r²SCAN+rVV10 gives the reaction Hf(NEtMe)4 → HfC12H32N4(H)* (in which the surface's O-H bond parts, with what it took from the surface in brackets; Hf(NEtMe)4 = tetrakis(ethylmethylamido)hafnium) at a full inhibitor layer of acetic acid (bound by AcOH + OH* → C2H3O2* + H2O; 6.7 per nm²), less one molecule per cell, on amorphous HfO2 with 6.7 OH per nm² (1.19 nm² cell) (remark: one patch of a glass that a learned potential made) a N–H distance between the reacting atoms in the transition state of 1.55 Å, an O–H distance between the reacting atoms in the transition state of 1.14 Å and a Hf–O distance between the reacting atoms in the transition state of 4.44 Å.